DFT-r2SCAN gives Ni₂AuSe₄ (P1̄) an unscreened plasma frequency of 2.68 eV, an rms electron group velocity at EF of 3.18 ×10⁵ m/s, a product of resistivity and mean free path of 23.3 ×10⁻¹⁶ Ω m², a smallest principal plasma frequency of 1.91 eV, an ωp,max of 3.51 eV and a best-axis ρλ of 14.1 ×10⁻¹⁶ Ω m².
DFT-r2SCAN gives La₆Ir₃P (P2₁/m) an unscreened plasma frequency of 1.61 eV, an rms electron group velocity at EF of 2.37 ×10⁵ m/s, a product of resistivity and mean free path of 49.1 ×10⁻¹⁶ Ω m², a smallest principal plasma frequency of 1.39 eV, an ωp,max of 1.79 eV and a best-axis ρλ of 40.0 ×10⁻¹⁶ Ω m².
DFT-r2SCAN predicts that Ca₂Ni₂Si (Fdd2) has an unscreened plasma frequency of 2.20 eV, an rms electron group velocity at EF of 2.97 ×10⁵ m/s, a product of resistivity and mean free path of 33.4 ×10⁻¹⁶ Ω m², a smallest principal plasma frequency of 1.40 eV, an ωp,max of 2.89 eV and a best-axis ρλ of 21.4 ×10⁻¹⁶ Ω m².
DFT-r2SCAN gives SrAuSn2 (Cmcm) an unscreened plasma frequency of 4.40 eV, an rms electron group velocity at EF of 7.99 ×10⁵ m/s, a product of resistivity and mean free path of 21.6 ×10⁻¹⁶ Ω m², a smallest principal plasma frequency of 2.31 eV, an ωp,max of 5.22 eV and a best-axis ρλ of 16.0 ×10⁻¹⁶ Ω m².
DFT-r2SCAN predicts that CrNi₆Rh (P6̄m2) has an unscreened plasma frequency of 3.61 eV, an rms electron group velocity at EF of 2.31 ×10⁵ m/s, a product of resistivity and mean free path of 10.0 ×10⁻¹⁶ Ω m², a smallest principal plasma frequency of 2.92 eV, an ωp,max of 3.91 eV and a best-axis ρλ of 9.16 ×10⁻¹⁶ Ω m².
DFT-r2SCAN gives WMo (P4/nmm) an unscreened plasma frequency of 7.40 eV, an rms electron group velocity at EF of 8.83 ×10⁵ m/s, a product of resistivity and mean free path of 8.58 ×10⁻¹⁶ Ω m², a smallest principal plasma frequency of 7.39 eV, an ωp,max of 7.42 eV and a best-axis ρλ of 8.29 ×10⁻¹⁶ Ω m².
DFT-r2SCAN predicts that LaRh2In4 (Pnma) has an unscreened plasma frequency of 3.19 eV, an rms electron group velocity at EF of 3.69 ×10⁵ m/s, a product of resistivity and mean free path of 19.3 ×10⁻¹⁶ Ω m², a smallest principal plasma frequency of 2.28 eV, an ωp,max of 4.32 eV and a best-axis ρλ of 11.4 ×10⁻¹⁶ Ω m².
DFT-r2SCAN predicts that LaCuGa₁₁ (C2/m) has an unscreened plasma frequency of 5.82 eV, an rms electron group velocity at EF of 7.82 ×10⁵ m/s, a product of resistivity and mean free path of 12.2 ×10⁻¹⁶ Ω m², a smallest principal plasma frequency of 5.20 eV, an ωp,max of 6.16 eV and a best-axis ρλ of 11.2 ×10⁻¹⁶ Ω m².